According to the relaxation of a second structure type (r²SCAN), CaCuBi (F-43m) has a calculated functional's gap in the ZrBeSi-type form of 0.00 eV.
At the r²SCAN level, Mn2FeCoP2 (Pmc21) shows a density of 6.79 g/cm³, an energy above competing phases of 12 meV/atom, a cohesive energy of 4.35 eV/atom and a states at Fermi level of 0.44 per eV per atom.
According to HSE, cubic LaAlO3 (Pm-3m) has a calculated band gap of 4.88 eV. When LaAlO3 (amorphous) is measured, the band gap is 5.6 eV.
At the r²SCAN level, SrAg6Ge2 (P4/mmm) shows a density of 8.23 g/cm³, an energy above competing phases of 29 meV/atom, a cohesive energy of 3.15 eV/atom and a states at Fermi level of 0.29 per eV per atom.
According to r²SCAN, the (10-12) surface of La3Sb2S (P-3m1) has a work function of 3.10 eV.
According to r²SCAN, Zr3Mn4Si4 (Immm) has a density of 5.87 g/cm³, an energy above competing phases of 33 meV/atom, a cohesive energy of 5.09 eV/atom and a states at Fermi level of 0.40 per eV per atom.
According to r²SCAN, LiIr2O6 (P42/mnm) has a bulk modulus of 186 GPa.
According to r²SCAN, Cs2ZrBi2 (Ibam) has a density of 5.14 g/cm³, an energy above competing phases of -36 meV/atom and a cohesive energy of 2.87 eV/atom.